First-principles data

Compound, Symmetry, Case, Functional, Remark, Result, observed
Sn2BeMgP2As2, P1, -, HSE06, -, computed band gap 1.53 eV, -
hexagonal chromium disilicide, -, +3% uniaxial strain along [11-20], DD-r2SCANH, -, computed band gap 0.76 eV, unstrained CrSi2 (P6222): band gap = 0.3 eV (approximate value)
SnSiO4, Cmmm, +3% shear strain between [001] and [010], HSE06, -, computed band gap 4.10 eV, -
CuAu2Pt, Cmmm, -, PET-OMat-S (machine-learned potential), -, lowest optical phonon at the zone centre (negative if imaginary) 44.18 cm⁻¹, -
ZrBaTe3, Cmmm, -, r2SCAN, -, volume 36.4 Å³/atom, -
molybdenum(VI) sulfide, Imma, -, GFN1-xTB (tight binding), -, lowest optical phonon at the zone centre (negative if imaginary) 75.58 cm⁻¹, -
Bi2Se2IBr, Pm, -, LDA, -, volume 31.8 Å³/atom, -
Zr4CN, I-4m2, on the lattice of Ti4CN, HSE06, -, computed band gap 0.00 eV, -
Zn3Cd2S2Se3, R3m, -, r2SCAN, -, hole mass (harmonic mean over directions) 0.408 m_e, -
AuPtCaSr, F-43m, -, LAK, -, density of states within about 0.2 eV of the Fermi level 0.488 states/eV per atom; mean Fermi velocity 6.691 10⁵ m/s, -
SnSi6C, P-42m, -2.4% biaxial strain in the (001) plane, PBEsol, -, "energy relative to the unstrained cell 11.06 meV/atom; mean in-plane stress, positive in tension -4.123 GPa", -
Al4InAsPSb3, Cm, -, LDA, doubtful: it includes the strain energy of another functional's geometry, energy of formation -0.24 eV/atom, -
potassium chloropalladite, P4/mmm, -, PBEsol, -, lowest optical phonon at the zone centre (negative if imaginary) 79.42 cm⁻¹; lattice thermal conductivity along the c axis at 300 K 0.623 W/(m K), -
rhombohedral BaTiO3, R3m, +2% biaxial strain in the (10-10) plane, mBEEF, -, "energy relative to the unstrained cell 5.601 meV/atom; mean in-plane stress, positive in tension 3.326 GPa", -
Zn4CdSe5, R3m, -, HSE06, -, lattice constant a 4.086 Å; lattice constant c 50.35 Å; density 5.261 g/cm³; mean distance to the nearest neighbour 2.482 Å, -
PbZrSrO5, P-1, on the lattice of CaZrPbO5, r2SCAN, -, mean distance to the nearest neighbour 2.108 Å; mean distance from the Sr site to its 6 nearest neighbours 2.527 Å, -
AgAu3, Cmmm, -, PBEsol, -, volume 16.9 Å³/atom, -
Ca2Co3Ag, R-3m, -, MACE-MPA-0 (machine-learned potential), -, shear modulus (Hill average) 33.56 GPa; Young's modulus (Hill average) 87.49 GPa; elastic constant C11 128.4 GPa; elastic constant C12 65.03 GPa; elastic constant C13 41.93 GPa; elastic constant C33 117.7 GPa, -
BaAs2Sb, C2/m, -, r2SCAN, -, energy of formation -0.73 eV/atom, -
AgYSSe, R-3m, -, PBEsol, -, lowest optical phonon at the zone centre (negative if imaginary) 50.73 cm⁻¹; mean electronic relative permittivity 8.944; long-wavelength refractive index (mean over directions) 2.991; birefringence (extraordinary less ordinary index) 0.017, -
sulphuric acid, C2/c, at 1.5 GPa, r2SCAN+D3(BJ), without LO-TO splitting, top optical phonon 3124 cm-1, -
Mg2HgZnSe4, I-42m, -, HISS+SOC, -, computed smallest direct gap 2.402 eV; hole mass (harmonic mean over directions) 0.357 m_e, -
Rh2Cu3Al3, P-62m, -, HSE12s, -, computed band gap 0.00 eV, -
CoFe2Mn, R-3m, -, r2SCAN, -, density of states within about 0.2 eV of the Fermi level 0.683 states/eV per atom; mean Fermi velocity 3.673 10⁵ m/s; spin polarisation near the Fermi level -52.83 %; largest spin moment on one atom 3.462 μB, -